Simulation summary

Crystal, Case, Method, Remark, Migration energy Em parallel to [0 1 0] [eV]
β-gallium oxide, "arsenic interstitial migration, +3 charge state", r²SCAN, this method missed its lab check, 0.72